Simulation summary

## CaMgGe2Si2 (R3m)
DFT-PBEsol results
formation energy: -0.22 eV per atom

## trigonal Zn2CdSe3(11-20) slab (P3m1), 8.1 Å thick film
HSE06@PBE results
ionization potential: 6.30 eV

## orthorhombic Zr2HfCN2(001) slab (Immm), 19.6 Å thick film
DFT-PBE results
density of states within about 0.2 eV of the Fermi level: 0.312 states/eV per atom

## monoclinic CrKAs2S7 (C2), Te(S) (site 1 of 4), on 1 of 21 sublattice sites
DFT-HSE06 results
computed widest gap near the Fermi level: 2.033 eV
computed gap between filled and empty levels: 2.033 eV
net spin moment of the cell: 9 μB
largest spin moment on one atom: 2.946 μB

## monoclinic As2SSe2 (Cm)
PBE+D3(BJ) results
hole mass (harmonic mean over directions): 0.344 m_e

## hexagonal TiGe(0001) slab (P63/mmc), 15.2 Å thick film
DFT-PBEsol results
density of states at the Fermi level: 0.499 states/eV per atom

## TiSi2-type TiGe2(010) slab, 10.7 Å thick film
DFT-PBEsol results
mean distance to the nearest neighbour: 2.595 Å
distance between the film's outermost nuclei: 9.723 Å
shortest distance between two atoms: 2.554 Å

## alpha-ZnCl2, Au(Zn), on 1 of 10 sublattice sites
DFT-PBE results
net spin moment of the cell: 1 μB
largest spin moment on one atom: 0.365 μB

## monoclinic Sn4Cu3Au4Pd (C2/m), neutral Sn(Cu) (site 1 of 3), 36-atom supercell
DFT-r2SCAN results
density of states within about 0.4 eV of the Fermi level: 0.311 states/eV per atom

## monoclinic MoW3STe7 (Pm)
PBE+D3(BJ) results
mean spacing of the layers: 13.36 Å

## tetragonal Al4Co (I4/m)
DFT-PBEsol results
computed band gap: 0.00 eV

## orthorhombic Ag4RbCsI6 (Amm2), Te(I) (site 4 of 4), 16.7% Te-doped
DFT-PBEsol results
net spin moment of the cell: 1 μB
largest spin moment on one atom: 0.336 μB